Calculated properties

| crystal | system | method | remark | initial-state ΔBE(O 1s) vs. the O mean in the defect-free film [eV] | O 1s binding energy shift in the initial-state approximation, relative to the same atom without the defect [eV] |
|---|---|---|---|---|---|
| InGaZnO$_{4}$ quenched into the amorphous state at 270 K ps⁻¹ | O atom (bonded to 2 Ga and 1 Zn; 2.20 Å from the defect) at interstitial H (charge -1; as a hydroxyl; nearest metals Zn at 2.4 Å, Zn at 2.5 Å, In at 2.7 Å, In at 2.8 Å and Ga at 3.2 Å) | r²SCAN | not checked against measurements; a learned potential made the glass; metals trap two of the electrons, and in HSE06 such forms are almost never as stable as charge +1; without the cell's charged background, about 0.2 eV higher per unit of positive charge; with the core hole its sign may differ | -0.30 | -0.37 |